First-principles data

r2SCAN+rVV10 run on tetragonal (P42/nmc) ZrO2 with Tb on 18.8% of the cation sites and compensating vacancies on 4.69% of the O sites, stress-free, one quasi-random Zr26Tb6O61 cell (remark: not checked against measurements; the tetragonal cell is distorted, and is tetragonal only on average; nearer to cubic than to tetragonal) finished: ε∞ (mean) = 4.90
r²SCAN run on cubic Sc2O3, complex of a Zr atom occupying a Sc lattice site and the O vacancy, q = -1, 6-fold coordinated Sc site, host Sc–O bond lengths 2.08–2.16 Å (remark: such values missed their lab check) finished: initial-state shift in O 1s core-electron binding energy (ΔCEBE) from its perfect-crystal value, for a single atom 2.2 Å from the defect center = 0.10 eV, initial-state shift in O 1s core-electron binding energy (ΔCEBE) from its perfect-crystal value, for a single atom 2.3 Å from the defect center = 0.10 eV, initial-state shift in O 1s core-electron binding energy (ΔCEBE) from its perfect-crystal value, for a single atom 2.6 Å from the defect center = -0.16 eV, initial-state shift in O 1s core-electron binding energy (ΔCEBE) from its perfect-crystal value, for a single atom 2.8 Å from the defect center = -0.05 eV, initial-state shift in O 1s core-electron binding energy (ΔCEBE) from its perfect-crystal value, for a single atom 3.2 Å from the defect center = -0.11 eV, initial-state shift in O 1s core-electron binding energy (ΔCEBE) from its perfect-crystal value, for a single atom 3.3 Å from the defect center = -0.21 eV
optB86b-vdW on r2SCAN geometries run on orthorhombic TiSi in Pnma, interstitial Mn diffusion, b < c < a (remark: not checked against measurements) finished: Em along [010] = 1.24 eV, migration barrier in all three dimensions = 1.93 eV, formation energy of the highest transition state for Mn migration, referenced to bulk Mn = 3.90 eV
r²SCAN run on amorphous GaZnO_x (Ga/Zn = 5/1), Ga atom (bonded to 4 O at 1.80 to 1.87 Å) (the higher in coupling of 2 such), quenched, defect-free, sample ID 3 (remark: such values missed their lab check; a learned potential made the glass) finished: C_Q(⁷¹Ga) = 18.8 MHz, quadrupolar asymmetry parameter ηQ = 0.14
rev-vdW-DF2 run on Co(CH2CHCH2)(CO)3(ad) → Co(CH2CHCH)(CO)3(ad) + H(ad) on Co/Si-terminated CoSi(100) precovered with 6.4 × 10¹⁴ Cl atoms/cm², in-plane cell area 1.56 nm² (remark: this method missed its lab check on clean surfaces' barriers; the barrier may be too high, as the path starts above the reactants' lowest state; the surface itself rearranges; the layer rearranges into a higher form than its reference, and a lower one may exist; any barrier to entering the layer is left out) finished: saddle-point energy with respect to the gaseous reactant = 0.13 eV
r2SCAN molecular dynamics run on monolayer of MoS2, one impact of a neutral 25 eV Xe atom, incident along the normal, aimed at a point 0.1 Å from the highest Mo atom, on a line that passes 1.77 Å from S at the top and 1.80 Å from S at the top, slab at 0 K, depths below the host's highest atom, negative above it (remark: one trajectory, not a mean) finished: distance between the projectile and the closest atom at time 1.3 fs = 4.12 Å, distance between the projectile and the closest atom at time 11.6 fs = 3.57 Å, distance between the projectile and the closest atom at time 22.4 fs = 3.03 Å, distance between the projectile and the closest atom at time 33.5 fs = 2.58 Å, distance between the projectile and the closest atom at time 46.4 fs = 2.35 Å, distance between the projectile and the closest atom at time 69.2 fs = 2.24 Å
r²SCAN run on hexagonal La2O3, complex of a Si atom occupying a La lattice site and a native O interstitial, charge -1, at a 4-fold site of O, C1 but nearly Cs symmetry, local vibrational mode: the 2nd highest of 5 (remark: its lab check passed, but had no case like this; the structure may be metastable in r2SCAN) finished: wave number within the harmonic approximation = 800 1/cm, harmonic wavenumber for ²⁸Si → ³⁰Si isotopic substitution at the Si atom of the defect = 788 1/cm
DD-RSH-CAM run on tetragonal perovskite PbTiO3, Pt atom occupying a Pb lattice site finished: closest platinum–oxygen distance, charge state +4 = 1.89 Å, Pt off-site displacement, q = +4 = 1.18 Å, closest platinum–oxygen distance, charge state +1 = 1.90 Å, Pt off-site displacement, q = +1 = 1.28 Å, closest platinum–oxygen distance, charge state 0 = 1.99 Å, Pt off-site displacement, q = 0 = 1.44 Å
r2SCAN+rVV10 run on shorted capacitor of wurtzite Al0.67Sc0.33N (0001) on Pt(111) and under Hf-ended HfN(111), 8 cation planes thick, ordered alloy with zigzag chains of the rarer cation, fcc Pt and rock-salt HfN strained to fit the film, abrupt single-domain model, polarized toward the top interface, at the interface that the polarization points toward (remark: not checked against measurements) finished: out-of-plane separation Δz between the film's outermost cations and the electrode's terminating plane = 2.32 Å, first-layer buckling of the electrode = 0.02 Å, area-normalized Bader charge of the adjacent half-electrode = 3.78 e/nm², average Bader charge of the film's outermost N atoms = -2.25 e, greatest out-of-plane protrusion of the film's N atoms past its interfacial cation layer = -0.39 Å
binary-encounter-Bethe (BEB) theory on Hartree-Fock orbitals with an ωB97M-V threshold run on gaseous Pt(MeCp)Me2(NH2), name: amidodimethyl(methylcyclopentadienyl)platinum (remark: not checked against measurements) finished: total ionisation cross section σ_ion for 50 eV electrons = 26.1 Å², total ionisation cross section σ_ion for 70 eV electrons = 27.7 Å², total ionisation cross section σ_ion for 100 eV electrons = 27.1 Å², total ionisation cross section σ_ion for 200 eV electrons = 21.7 Å², total ionisation cross section σ_ion for 500 eV electrons = 12.8 Å², total ionisation cross section σ_ion for 1000 eV electrons = 7.78 Å²
binary-encounter-Bethe (BEB) theory on G0W0 levels//ωB97X-D3(BJ) run on gaseous SiF4(thf), name: tetrafluoro(tetrahydrofuran)silicon (remark: not checked against measurements) finished: total ionisation cross section σ_ion for 100 eV electrons = 18.4 Å², total ionisation cross section σ_ion for 200 eV electrons = 15.8 Å², total ionisation cross section σ_ion for 500 eV electrons = 9.94 Å², total ionisation cross section σ_ion for 1000 eV electrons = 6.20 Å²
HSE06-D3(BJ)//r2SCAN+rVV10 run on anatase TiO2(001) with a terminal hydroxyl coverage of 4.7 OH/nm², reaction O-H* + Sn(NMe2)4 → O-Sn(NMe2)3* + HNMe2 (first ligand exchange), A = 1.28 nm² per surface cell (remark: not checked against measurements; other bonds change too) finished: reaction energy with both reactants and products at infinite separation = -1.82 eV, reaction energy from separated reactants to adsorbed products, before desorption = -2.12 eV, E_des of the gaseous product = 0.30 eV
RPBE + transition-state theory with a kT/h prefactor run on model 3 of an O vacancy near the interface of SiO2 on polar 4H-SiC faces, 1.9 Å into the amorphous SiO2 from interface 1, the Si face, (0001), of 4H-SiC against SiO2, total charge 0, reaction: Si-Si + H2 → Si-H + H-Si (remark: one path at one site in one model; not checked against measurements) finished: common logarithm of the zero-point-corrected back-reaction rate in s⁻¹ at 125 °C = -14.5, common logarithm of the zero-point-corrected back-reaction rate in s⁻¹ at 400 °C = -3.1
HSE06 ΔSCF on r2SCAN geometries run on amorphous InGaO_x (In/Ga = 1/5), Ga atom (neighbours O at 1.83, 1.83 and 1.88 Å; H at 1.52 Å; nearest metal Ga at 2.78 Å; 1.52 Å from the defect) at interstitial H (charge -1; as H on metal; nearest metals Ga at 1.5 Å, In at 2.3 Å, Ga at 2.3 Å, Ga at 3.5 Å and Ga at 3.5 Å) (remark: not checked against measurements; a learned potential made the glass; usually not the lowest form at this charge; includes a lasting rearrangement of the glass; without the cell's charged background, about 0.2 eV higher per unit of positive charge) finished: ΔEB(Ga 2p) with respect to the pristine-film Ga average = 0.05 eV
HSE06 on r2SCAN geometries run on amorphous InGaO_x (In/Ga = 1/2), O atom (bonded to 1 In and 3 Ga; to 3 Ga without the defect; 3.61 Å from the defect) at an O vacancy holding two H (charge +2; as one H on metal and a hydroxyl; the missing O was bonded to 2 In and 1 Ga; nearest metals Ga at 1.9 Å, In at 2.3 Å, In at 2.4 Å, In at 3.4 Å and Ga at 3.5 Å) (remark: such values missed their lab check; a learned potential made the glass; includes a lasting rearrangement of the glass) finished: C_Q (e²qQ/h) of ¹⁷O = -5.54 MHz
ωB97M-V/SMD//B3LYP-D4 with 12 explicit outer waters run on the aqueous equilibrium [VO(H2O)5]²⁺ + C2O4²⁻ ⇌ [VO(C2O4)(H2O)3] + 2 H2O, ligand, in any protonation state: oxalate (remark: this method missed its lab check; the method's mean absolute error on like measurements is 2.5 log units; a structure keeps a stray imaginary mode) finished: base-10 logarithm of the binding constant K at 25 °C = 11.1, ΔG°_rxn(25 °C) = -63.5 kJ mol⁻¹
DD-PBE0 on HSE06 geometries run on m-ZrO2, complex of an Al atom occupying a Zr lattice site and an Y atom occupying a Zr lattice site, charge -1, spin 1/2, about C1 symmetry, nucleus: Zr with 7 O at 2.03 to 2.35 Å, 2.17 Å from the atom with the most spin (remark: this charge is never the stable one) finished: ⁹¹Zr nuclear quadrupole coupling constant (NQCC) = -36.8 MHz, spin-up minus spin-down electron count in the atom's Voronoi cell = -0.018 electrons
r²SCAN run on amorphous InGaZnO4 generated with a cooling rate of 270 K/ps, O atom (bonded to 3 In and 1 Zn; 3.41 Å from the defect) at interstitial H (charge +1; as a hydroxyl; nearest metals Zn at 2.3 Å, Zn at 2.6 Å, In at 2.7 Å, Ga at 2.7 Å and Zn at 2.7 Å) (remark: not checked against measurements; a learned potential made the glass; without the cell's charged background, about 0.2 eV higher per unit of positive charge; with the core hole its sign may differ) finished: initial-state O 1s core-level shift (CLS) from the mean O binding energy in the defect-free film = 0.39 eV, O 1s BE shift (initial state only, same atom, defective minus pristine) = 0.20 eV
DD-r2SCAN run on alpha-quartz GeO2 in P3_121, Ge vacancy, net spin moment: 0 μB for charge 0, 1 μB for charge -1, metastable defect configuration for charge -1 (remark: one charge is never the lowest (negative U); from an extrapolated curve; such barriers missed their lab check, and real ones can be far lower) finished: classical electron capture barrier at charge 0 from the configuration coordinate diagram = 0.05 eV, Marcus electron-capture barrier, q = 0 = 0.05 eV, ΔEb for h⁺ capture (Marcus), initial charge state -1 = 2.47 eV
HSE06-D3(BJ)//r2SCAN+rVV10 run on bare InAs(110), etch step (*As)(*AsH)(*F)InF2 → the surface without it + InF3(g) (InF3 leaving; once the site has reacted with 3 HF), 1.57 nm² cell (remark: not checked against measurements; it's only for a move to another site; the saddle may be that of another motion) finished: kinetic barrier = 0.73 eV, reverse barrier height referenced to an intermediate = 0.64 eV, Ea,overall (largest rise from any state to a later one, incl. desorption) = 2.54 eV
r2SCAN ΔSCF on r2SCAN+rVV10 geometries run on am-SiO2 with a surface F concentration of 4.1 at./nm², C atom (bonded to 3 H and C; one of 3 alike) of intact adsorbed (3-aminopropyl)triethoxysilane, areal coverage of 0.69 per square nanometer (remark: not checked against measurements; one small patch, and a learned potential made the glass; the surface is metastable, as it has a lower form) finished: core-level C 1s binding-energy shift (relative to C bonded to 3 H and C in gaseous APTES) = 0.63 eV, initial-state part of the C 1s shift (relative to C bonded to 3 H and C in gaseous APTES) = 1.05 eV, final-state (screening) part of the C 1s shift (relative to C bonded to 3 H and C in gaseous APTES) = -0.42 eV
r2SCAN ΔSCF on r2SCAN+rVV10 geometries run on adsorbate-free Cu (111) facet, I atom (bonded to 3 Cu of the surface; one of 3 alike) of reacted GaI3 (split into GaI (on Cu) and 2 × I (on Cu)), areal coverage of 1.14 per square nanometer (remark: not checked against measurements; other products may be lower) finished: I 3d5/2 binding energy shift relative to I bonded to Ga in gas-phase GaI3 (work function of the adsorbate-free surface added) = -2.27 eV, I 3d5/2 BE shift, initial-state part (adsorbate-free surface WF added, reference: I bonded to Ga in gas-phase GaI3) = 0.32 eV, electronic relaxation part of the work-function-corrected iodine 3d5/2 XPS shift vs. I attached to Ga in GaI3 vapour (Φ of the adsorbate-free surface added) = -2.59 eV
r2SCAN ΔSCF on HSE06 geometries run on amorphous InGaZn4O7 with an amorphous Al2O3 overlayer, O atom (bonded to 3 Al at 1.81 to 1.87 Å; 2.6 Å from the defect's centre; 1.5 Å into the amorphous Al2O3 from the interface) at an O vacancy with added F (charge +1; 1.0 Å into the amorphous InGaZn4O7 from the interface) in a stack (remark: atoms' shifts narrowly missed their lab check; one small model of the interface; includes a wider rearrangement of the stack) finished: ΔBE (O 1s, same atom, with defect minus without) = 1.18 eV
LDA run on wurtzite AlN with Mg on 8.33% of the cation sites and V on 4.17% of the cation sites, stress-free, one quasi-random Al42Mg4V2N48 cell, uniform polarization reversal through the layered hexagonal structure (remark: the same calculation in r2SCAN+rVV10 missed its lab check; real films switch at far lower fields) finished: ideal coercive field from the steepest point of the switching energy profile, forward = 21.9 MV/cm, intrinsic switching field from the maximum slope of the energy path, backward = 22.2 MV/cm